With DFT (PBEsol), we obtain for Ni₂CoCrB₄ [Pm, #6] (-1.5% biaxial strain in the (001) plane) an average volume per atom of 7.8 A^3/atom.